Computed values

With r²SCAN+rVV10, we obtain for tetragonal Br2Hg2PRb (space group P-4m2) a formation enthalpy of -0.77 eV per atom.

Calculations on tetragonal ThIr2Si2 (thorium iridium silicide) (space group P4/nmm) with r2SCAN yield a formation enthalpy of -1.16 eV per atom.

Calculations on NH4F (space group P-43m) with rev-vdW-DF2 yield a formation enthalpy of -0.89 eV per atom. Measurements on NH4F (solid, P63mc) find a formation enthalpy of -463.96 kJ/mol, or -0.80144 eV/atom (298 K).

Calculations on LiErO2 (space group I41/amd) with r2SCAN yield a formation enthalpy of -3.23 eV per atom.

With optB86b-vdW, we obtain for BrCu-IV a formation enthalpy of -0.23 eV per atom. As measured, BrCu (A) has a formation enthalpy of -25 kcal/mol (298 K).

With r²SCAN+rVV10, we obtain for rhombohedral Li3Cu2S3 (lithium copper sulfide) (space group R-3m) a formation enthalpy of -0.95 eV per atom.

With r2SCAN, we obtain for Rb3GaF6 (space group Fm-3m) a formation enthalpy of -3.03 eV per atom.

With r2SCAN, we obtain for NaNiCu3As2 (space group R3m) a formation enthalpy of -0.19 eV per atom.

Calculations on Zr2N2IBr (space group Ama2) with r²SCAN+rVV10 yield a formation enthalpy of -1.77 eV per atom.

With HSE06+D3, we obtain for Zn2P2Se6 (space group P-31c) a formation enthalpy of -0.40 eV per atom.

Calculations on trigonal HMoN2 (space group P3m1) with r2SCAN yield a formation enthalpy of -0.29 eV per atom.

Calculations on SnIBr (space group Pnma) with r²SCAN+rVV10 yield a formation enthalpy of -0.67 eV per atom.

With r²SCAN+rVV10, we obtain for monoclinic As2ReRhTe2 (space group P2_1) a formation enthalpy of -0.35 eV per atom.

Calculations on CsIn5Te8 (space group C2/m) with r²SCAN+rVV10 yield a formation enthalpy of -0.54 eV per atom.

With r2SCAN, we obtain for cubic intermetallic UNpCo2 (space group P2_13) a formation enthalpy of -0.05 eV per atom.

With r2SCAN, we obtain for tetragonal intermetallic Au2InPb3 (space group P-4m2) a formation enthalpy of -0.10 eV per atom.

With r2SCAN, we obtain for BaMgBi2 (space group I4/mmm) a formation enthalpy of -0.81 eV per atom.

With r²SCAN+rVV10, we obtain for tetragonal Li2Zn2Ga3P5 (lithium zinc gallium phosphide) (space group I-4m2) a formation enthalpy of -0.54 eV per atom.

With r2SCAN, we obtain for orthorhombic CNOTl (space group Ima2) a formation enthalpy of -0.53 eV per atom.

Calculations on rhombohedral Zn2ScGaO5 (zinc scandium gallium oxide) (space group R3m) with HSE06 yield a formation enthalpy of -2.26 eV per atom.

Calculations on ZnAlAsTe (space group R3m) with r2SCAN yield a formation enthalpy of -0.55 eV per atom.

With r2SCAN, we obtain for CaLaOsAl (space group R3m) a formation enthalpy of -0.21 eV per atom.

With r2SCAN, we obtain for Cs4PdGa5 (space group I4mm) a formation enthalpy of -0.17 eV per atom.

With r²SCAN+D4, we obtain for SbN2F7 (space group Cm) a formation enthalpy of -1.51 eV per atom.

With r²SCAN+rVV10, we obtain for Li2VO2N (space group Cmcm) a formation enthalpy of -2.03 eV per atom.

Calculations on trigonal KTlC4 (potassium thallium carbide) (space group P-3m1) with r²SCAN+rVV10 yield a formation enthalpy of -0.08 eV per atom.

With r²SCAN+rVV10, we obtain for Cs2TeSe2 (space group Pmmn) a formation enthalpy of -1.03 eV per atom.

With r2SCAN, we obtain for rhombohedral RbScO2 (rubidium scandium oxide) (space group R-3m) a formation enthalpy of -2.93 eV per atom.

With r2SCAN, we obtain for cubic Pt4Zn5Ge3 (platinum zinc germanide) (space group P-43m) a formation enthalpy of -0.40 eV per atom.

With r²SCAN+rVV10, we obtain for InSn2Se2Br (space group P3m1) a formation enthalpy of -0.49 eV per atom.

Calculations on hexagonal intermetallic Th7Ni3 (space group P6_3mc) with r2SCAN yield a formation enthalpy of -0.26 eV per atom.

Calculations on rhombohedral Hf2O12P3Rb (space group R-3c) with r2SCAN yield a formation enthalpy of -3.00 eV per atom.